Calculated properties

ScMgCsS3 (No. 63)
functional: DFT-HSE06
calculated E_g (direct): 3.57 eV

L21 InCu2Sc
functional: DFT-PBEsol
shear modulus μ: 52 GPa
Young's modulus: 134 GPa

Ir6La4O19 (No. 197)
functional: DFT-r2SCAN
highest magnetic moment on any atom: 0.63 Bohr magnetons
saturation magnetic polarisation J_s: 0.06 T
energy of the lowest non-ferromagnetic order relative to the ferromagnetic state: -8 meV per magnetic atom

ZrGeSb (No. 129)
functional: r2SCAN+rVV10
bulk modulus B: 109 GPa

Sr2F5 (No. 72)
functional: DFT-r2SCAN
remark: the magnetic order is undecided
highest magnetic moment on any atom: 0.35 Bohr magnetons
saturation magnetic polarisation J_s: 0.12 T
absolute spin polarisation at the Fermi level: 100 %
energy of the lowest non-ferromagnetic order relative to the ferromagnetic state: 0.0 meV per magnetic atom

NiHf6Sb2 (No. 189)
functional: Ziman's formula (on r2SCAN's electron-phonon coupling, with PBEsol's spin-orbit correction)
phonon-limited temperature coefficient of resistivity α (300 K): 0.351 % per K

Mn2BaO3 (No. 71)
functional: DFT-r2SCAN
volumetric mass density: 5.85 g/cc
decomposition energy ΔE_d (compound minus competing phases): 15 meV per atom
energy of cohesion: 5.07 eV atom⁻¹

La3RhSn (Pnma), (103) surface
functional: DFT-r2SCAN
surface energy σ: 0.8 J/m^2

VB2O4 (No. 14), temperature: 300
functional: Boltzmann equation in r2SCAN+U
mode-averaged phonon linewidth normalized by frequency at 300 K in r2SCAN with a Hubbard U correction: 1.0 %
κ_C/(κ_P + κ_C) at T = 300 K (r2SCAN+U phonon BTE): 10.11 %

BeZnSe2 (No. 122)
functional: TASK
calculated offset of the lowest direct gap above the band gap from the TASK meta-GGA: 0.00 eV

Ta2C (No. 60)
functional: DFT-r2SCAN
formation enthalpy: -0.6 eV atom⁻¹
expt.: Ta2C (P-3m1): formation enthalpy = -51 kcal/mol (298 K)

(112) La5AsS4 surface (No. 139)
functional: DFT-r2SCAN
surface energy σ: 0.8 J/m^2